Simulation summary

We ran hybrid DFT (HSE06) on MgAm6WO12 (space group R-3) and found that its sizes of the largest moments within atomic spheres (Am) is 5.49 μB and its sizes of the largest moments within atomic spheres (W) is 0.47 μB.
When NH4Fe(SO4)2·2H2O (space group P1) is calculated with hybrid DFT (HSE06), the sizes of the largest moments within atomic spheres (Fe) is 4.09 μB.
When K3Ni2SbO6 (space group C2/m) is calculated with hybrid DFT (HSE06), the sizes of the largest moments within atomic spheres (Ni) is 1.72 μB.
We ran hybrid DFT (HSE06) on MnSc2CrO6 (space group P2_1/c) and found that its sizes of the largest moments within atomic spheres (Mn) is 3.30 μB and its sizes of the largest moments within atomic spheres (Cr) is 2.42 μB.